DFT results

| crystal | symmetry | system | theory | remark | result |
|---|---|---|---|---|---|
| tetragonal NiC4N6 | P42/mnm | - | r2SCAN and HSE06 | - | high-frequency relative permittivity 2.75; ε_ion 0.70; index of refraction (n) 1.66; n_max − n_min 0.425; reflectivity below the band gap 0.061; electronic part of the polarisability (α_el) 14.2 Å³ per formula unit |
| double perovskite Sr2MgMoO6 | I4/m | p-type transport | HSE06+SOC | - | (PF/τ)_max (300 K) 29 ×10¹⁰ W/(m K² s); (PF/τ)_max (600 K) 56 ×10¹⁰ W/(m K² s); (PF/τ)_max (900 K) 68 ×10¹⁰ W/(m K² s) |
| M-type GdTaO4 | - | at T = 300 K | DFT (r2SCAN) | - | frequency below which phonons contribute 50% of κ_L 64 1/cm; frequency below which phonons contribute 90% of κ_L 282 1/cm |
| beta-pyrochlore CsW2O6 | - | - | DFT (r2SCAN) | - | local magnetic moment on W 0.23 μB |
| trigonal AgNiIrF6 (silver nickel iridium fluoride) | P-31c | - | r2SCAN+U | without LO-TO splitting | top zone-centre optical mode 528 1/cm |
| orthorhombic Cu2SiTe2Se | Cmc21 | - | DFT (r2SCAN) | - | strongest IR peak position 268 1/cm; maximum IR mode intensity 444 km/mol; total infrared intensity 1159 km/mol; highest polar longitudinal optical phonon frequency 371 1/cm |
| monoclinic Cu2MgSiTe3S | Cm | p-type transport | r2SCAN+SOC | The undoped crystal's own electrons and holes change the coefficient by 10 μV/K or more up to 10¹⁸ per cm³ at 900 K, and the second set's often at heavier doping and lower temperature too. Those values hang on the gap, and on giving electrons and holes the same relaxation time. r2SCAN usually makes a gap too narrow. HSE06 gives these bands a gap of 1.62 eV | (S²σ/τ)_max at T = 300 K subject to abs(S) ≥ 100 μV/K 8.0 ×10¹⁰ W/(m K² s) |
| CaNi2O4 | P2/c | - | r2SCAN+U and HSE06 | - | strongest IR peak position 535 1/cm; maximum IR mode intensity 427 km/mol; total infrared intensity 3547 km/mol; highest polar longitudinal optical phonon frequency 686 1/cm |
| Ba2BiO4 | P1 | electrons | HSE06+SOC | - | thermoelectric power (TEP) at 300 K with doping of 1e+18 per cubic centimetre -525 μV K⁻¹; thermoelectric power (TEP) at 300 K with doping of 1e+19 per cubic centimetre -328 μV K⁻¹; thermoelectric power (TEP) at 300 K with doping of 1e+20 per cubic centimetre -144 μV K⁻¹; thermoelectric power (TEP) at 300 K with doping of 1e+21 per cubic centimetre -25 μV K⁻¹ |
| orthorhombic NaLa(CO3)2 | Pmc21 | - | DFT (r2SCAN) | - | sodium phonon band centre 190 1/cm; lanthanum phonon band centre 135 1/cm; carbon phonon band centre 1009 1/cm; oxygen phonon band centre 497 1/cm |
| tetragonal Ag2CdO4 (silver cadmium oxide) | I41/a | - | DFT (r2SCAN) | - | F_vib(50 K) 59 meV per atom; F_vib(100 K) 57 meV per atom; F_vib(200 K) 45 meV per atom; F_vib(298 K) 26 meV per atom; F_vib(600 K) -71 meV per atom; F_vib(1000 K) -256 meV per atom |
| monoclinic ordered Sb2Se1.5S1.5 | P21/m | p-type transport | r2SCAN+SOC | The undoped crystal's own electrons and holes change the coefficient by 10 μV/K or more up to 10¹⁸ per cm³ at 900 K, and the second set's often at heavier doping and lower temperature too. Those values hang on the gap, and on giving electrons and holes the same relaxation time. r2SCAN usually makes a gap too narrow. HSE06 gives these bands a gap of 1.47 eV | thermoelectric power (TEP) at 300 K with doping of 1e+18 per cubic centimetre 558 μV K⁻¹; thermoelectric power (TEP) at 300 K with doping of 1e+19 per cubic centimetre 361 μV K⁻¹; thermoelectric power (TEP) at 300 K with doping of 1e+20 per cubic centimetre 178 μV K⁻¹; thermoelectric power (TEP) at 300 K with doping of 1e+21 per cubic centimetre 54 μV K⁻¹ |
| hexagonal Ba5V3O12F | P63/m | - | DFT (r2SCAN) | - | formation energy relative to the convex hull 0.0 meV per atom; cohesive energy (E_coh) 6.04 eV per atom; volumetric mass density 4.69 g cm⁻³ |
| hexagonal Rb2Se2 (rubidium selenide) | P-62m | - | HSE06+SOC | - | intrinsic S at T = 900 K (DOS scattering model) -993 μV K⁻¹ |
| HgP2 | R3m | - | r2SCAN+rVV10 and r2SCAN | - | stiffness coefficient c11 121 GPa; stiffness coefficient c12 22.8 GPa; stiffness coefficient c13 9.5 GPa; stiffness coefficient c33 35.2 GPa; stiffness coefficient c44 3.9 GPa; stiffness coefficient c14 0.4 GPa |
| P2TeSe6 | R3 | electrons | r2SCAN+SOC | The undoped crystal's own electrons and holes change the coefficient by 10 μV/K or more up to 10¹⁸ per cm³ at 900 K, and the second set's often at heavier doping and lower temperature too. Those values hang on the gap, and on giving electrons and holes the same relaxation time. r2SCAN usually makes a gap too narrow. HSE06 gives these bands a gap of 1.58 eV | thermoelectric power (TEP) at 300 K with doping of 1e+18 per cubic centimetre -606 μV K⁻¹; thermoelectric power (TEP) at 300 K with doping of 1e+19 per cubic centimetre -408 μV K⁻¹; thermoelectric power (TEP) at 300 K with doping of 1e+20 per cubic centimetre -219 μV K⁻¹; thermoelectric power (TEP) at 300 K with doping of 1e+21 per cubic centimetre -62 μV K⁻¹ |